CaSnF6 (space group Fm-3m, no. 225) was studied in r2SCAN (remark: has imaginary modes), where its static permittivity equals 4.5.
Within r2SCAN, Y2ZnRhO6 (space group P21/c) is found to have a mean on site force constant (Y) of 189 N/m, a mean on site force constant (Zn) of 146 N/m, a mean on site force constant (Rh) of 544 N/m and a mean on site force constant (O) of 178 N/m.
Within r²SCAN+rVV10, mackinawite (FeS) (space group P4/nmm) (at 300 K) is found to have a median speed (heat carriers along the worst direction) of 1.4 km/s and a median lifetime (heat carriers along the worst direction) of 41 ps.
Within r²SCAN and r²SCAN+rVV10, Mg2TeS (space group P3m1, no. 156) is found to have a largest Pockels coefficient of 2.22 pm/V, a largest n3r of 21.5 pm/V and a largest n3r over the permittivity along the field of 2.78 pm/V.
Ca4NF5 (space group Immm, no. 71) was studied in r2SCAN, where its isochoric specific heat at 298 K equals 0.804 J/(g K).
CaBe2N2 (space group I4/mcm, no. 140) was studied in r2SCAN, where its mean on site force constant (Ca) equals 117 N/m, its mean on site force constant (Be) equals 299 N/m and its mean on site force constant (N) equals 303 N/m.
Within r2SCAN, Mg2GaTaN4 (space group Pmn21, no. 31) is found to have a highest phonon frequency of 852 cm-1, a highest longitudinal phonon frequency at gamma of 842 cm-1, a mean phonon frequency of 412 cm-1, a Debye temperature of the mean phonon frequency of 790 K, a widest phonon gap of 57 cm-1 and a zero point energy of 76.6 meV/atom.
Electrons in YScN2 (space group P4/mmm, no. 123) was studied in r²SCAN + SOC (remark: The undoped crystal's own electrons and holes change the coefficient by 10 μV/K or more up to 10¹⁸ per cm³ at 600 K and up to 10¹⁹ at 900 K, and the second set's often at heavier doping and lower temperature too. Those values hang on the gap, and on giving electrons and holes the same relaxation time. r2SCAN usually makes a gap too narrow. HSE06 gives these bands a gap of 0.97 eV), where its highest power factor over relaxation time (300 K) equals 9.7 ×10¹⁰ W/(m K² s), its highest power factor over relaxation time (600 K) equals 26 ×10¹⁰ W/(m K² s) and its highest power factor over relaxation time (900 K) equals 47 ×10¹⁰ W/(m K² s).
olivine-type Ca2GeS4 was studied in r²SCAN+rVV10 and r²SCAN, where its electron Frohlich coupling equals 2.20, its electron polaron binding equals 90 meV, its electron polaron mass equals 1.8 m_e and its mean longitudinal polar phonon equals 40 meV.
Within r²SCAN + SOC, electrons in Cu2SiO3 (space group Cmc21, no. 36) is found to have a Seebeck coefficient at 600 K (doping 1e+18 per cm³) of -557 μV/K, a Seebeck coefficient at 600 K (doping 1e+19 per cm³) of -360 μV/K, a Seebeck coefficient at 600 K (doping 1e+20 per cm³) of -175 μV/K and a Seebeck coefficient at 600 K (doping 1e+21 per cm³) of -52 μV/K.
Holes in Tl2PbCr2O8 (space group R-3m) was studied in r²SCAN + SOC, where its Seebeck coefficient at 300 K (doping 1e+18 per cm³) equals 714 μV/K, its Seebeck coefficient at 300 K (doping 1e+19 per cm³) equals 516 μV/K, its Seebeck coefficient at 300 K (doping 1e+20 per cm³) equals 320 μV/K and its Seebeck coefficient at 300 K (doping 1e+21 per cm³) equals 134 μV/K.
Within r2SCAN, InHfSbO6 (space group P-31c) (at 600 K) is found to have a cubic forces at classical thermal displacements percent of harmonic of 19, a four phonon percent of heat carrying phonons scattering of 7 and a tunnelling percent of conductivity of 11.
Electrons in Cu3NbO4 (space group I-42m) was studied in r²SCAN + SOC (remark: The undoped crystal's own electrons and holes change the coefficient by 10 μV/K or more up to 10¹⁹ per cm³ at 300 K, up to 10²⁰ at 600 K and up to 10²⁰ at 900 K, and the second set's often at heavier doping and lower temperature too. Those values hang on the overlap, and on giving electrons and holes the same relaxation time. r2SCAN can close a real gap. HSE06 gives these bands a gap of 1.35 eV), where its Seebeck coefficient at 300 K (doping 1e+18 per cm³) equals -40 μV/K, its Seebeck coefficient at 300 K (doping 1e+19 per cm³) equals -46 μV/K and its Seebeck coefficient at 300 K (doping 1e+20 per cm³) equals -65 μV/K.
Within HSE06 + SOC, holes in Sr2CaMoO6 (space group P21/c) (remark: The holes are so heavy that they may hop rather than move in bands, which the calculation assumes) is found to have a Seebeck coefficient at 600 K (doping 1e+18 per cm³) of 867 μV/K, a Seebeck coefficient at 600 K (doping 1e+19 per cm³) of 669 μV/K, a Seebeck coefficient at 600 K (doping 1e+20 per cm³) of 470 μV/K and a Seebeck coefficient at 600 K (doping 1e+21 per cm³) of 272 μV/K.
Within r2SCAN, Nb4GaC3 (space group P63/mmc, no. 194) is found to have a resistivity rise at 300 K of 0.43 % per K, a resistivity at 77 K of 3.6 μΩ cm, a resistivity of 8nm wire along best of three axes at 300 K of 47 μΩ cm, a current weighted mean free path at 300 K of 5.7 nm, a Drude lifetime at 300 K of 11 fs and an electronic thermal conductivity by Wiedemann Franz at 300 K of 21 W/(m K).
Within r2SCAN, CaCu2O4 (space group I41/a, no. 88) is found to have a rms displacement along one axis at 0 K (Ca) of 0.046 Å, a rms displacement along one axis at 0 K (Cu) of 0.036 Å and a rms displacement along one axis at 0 K (O) of 0.054 Å.